Calculated properties

Q³ α-cristobalite SiO2(101) surface (4.9 SiOH nm⁻²), band of the Si-O stretch of OH bonded to Hf and Si (one mode per cell) at the reacting site before the step O-HfBr3* + H2O → O-HfBr2(OH)* + HBr (earlier: HfBr4 binds at O-H and loses Br as HBr), lateral cell size 1.6 nm² by GGA-PBEsol -> mean length of the stretching bonds 1.687 Å